Computed values

r2SCAN run on La6Mg2CoNi (space group No. 87) finished: compression modulus = 36 GPa